{"formula": "interstitial H near the orthorhombic Hf₀.₅Zr₀.₅O₂(100)/amorphous Al₂O₃ interface", "case": "2.1 Å deep in the amorphous Al₂O₃ measured from interface #2, number of bonds: 1 to O for charge +1 e, 1 to Al for charge -1 e", "xc": "HSE06", "remark": "one site in one model; a metastable level; this method missed its lab check; includes rebonding", "vertical 0→-1 CTL above the VBM of o-Hf₀.₅Zr₀.₅O₂ [eV]": 4.23, "reorganisation energy released in charge state -1 after vertical charge transition from 0 [eV]": 2.07, "vertical -1→0 CTL above the VBM of o-Hf₀.₅Zr₀.₅O₂ [eV]": 0.53, "reorganisation energy released in charge state 0 after vertical charge transition from -1 [eV]": 1.63, "mass-weighted structural difference between the equilibrium geometries in charge states 0 and -1 [amu^½ Å]": 2.7}